Calculated properties

Compound, Symmetry, Functional, Remark, Formation energy [eV/atom], experiment
Ca4IrZn, C2/c, DFT-PBEsol, -, -0.22, -
Sc₃HfPd₄, "R3̄m, No. 166", DFT-HSE06, doubtful: it includes the strain energy of another functional's geometry, -0.97, -
CrB-type manganese monoboride, -, DFT-HSE06, doubtful: it includes the strain energy of another functional's geometry, -0.07, "MnB (orthorhombic, Pnma): formation enthalpy -75.3 kJ/mol (298.15 K)"
Ti₂Pd₂Sn, "R3̄m, No. 166", PET-OMat-S (machine-learned potential), -, -0.53, -
Pd₂Cd₃In₃, "Amm2, No. 38", SCAN, doubtful: it includes the strain energy of another functional's geometry, -0.29, -
Sc4Ni8Pt8Zn3Au, Fmm2, DFT-r2SCAN, -, -0.63, -
Pd₂Au₂Cu, "C2/m, No. 12", optB88-vdW, doubtful: it includes the strain energy of another functional's geometry, -0.09, -
Y₂NiAl₄Si₂, "I4/mmm, No. 139", PET-OMat-S (machine-learned potential), -, -0.61, -
AgAu₃In, "C2/c, No. 15", vdW-DF-cx, -, -0.11, -
Co₂WSiGe, "Cmcm, No. 63", r2SCAN+rVV10, -, 0.16, -
Ti2WGa2, P4/mbm, AM05, doubtful: it includes the strain energy of another functional's geometry, -0.34, -
Cu₄CoSn₂S₇, "C2, No. 5", DFT-PBEsol, not the ground state, -0.36, -